Simulation summary

L11 CuPt; DFT (PBE); ρλ product along [001]: 14.73 10⁻¹⁶ Ω m²